According to r²SCAN, orthorhombic IrMo₂Rh in #47 has a ΔEf of -0.3 eV/atom.

According to WC, tetragonal SbScSe in #139 has a mean density of states in a window of roughly ±0.2 eV centred on EF of 0.085 states/eV per atom.